Computed values

AlCl3 adsorbed on F-bearing α-quartz SiO2(0001) (9.7 F per nm²), non-dissociative adsorption, θ = 0.70 nm⁻²; RPBE-D3//r²SCAN+rVV10 (remark: not checked against measurements; counts from the monomer, though the vapour can be largely dimers); binding energy to the surface (negative if bound) -0.44 eV